Computed values

We ran HSE06 + transition-state theory with r2SCAN prefactors on interstitial H in amorphous InGaZnO4 of low density (5.53 g/cm³) (mean over samples) (remark: a learned potential made the glass; the activation energy is too high, to judge by measurements) and found that its log10 of the defect's diffusivity in cm²/s (at 100 °C, Fermi level at the conduction band minimum, with trapping at charge -1) is -19.0, its log10 of the defect's diffusivity in cm²/s (at 200 °C, Fermi level at the conduction band minimum, with trapping at charge -1) is -15.3, its log10 of the defect's diffusivity in cm²/s (at 300 °C, Fermi level at the conduction band minimum, with trapping at charge -1) is -13.0 and its log10 of the defect's diffusivity in cm²/s (at 400 °C, Fermi level at the conduction band minimum, with trapping at charge -1) is -11.3.